[r²SCAN] Zr3Au [P4/mmm]: bulk modulus = 114 GPa
[PET-OMAD-S (machine-learned potential)] Sc4Ni3PtSb4 [P-43m]: bulk modulus = 108 GPa